{"formula": "V_O–F complex near the a-ZrO2/a-Al2O3 interface", "case": "d_int = 5.2 Å (in a-Al2O3, from interface #1)", "xc": "TASK", "remark": "one site in one model; shallow levels aren't counted; a nearby site is lower; a lower state of another sort isn't counted", "stable charge state across the a-ZrO2 band gap [e]": 1}